Computed values

We ran r2SCAN meta-GGA on MoNb2O6 (P-31m, No. 162) and found that its E_f is -2.4 eV per atom.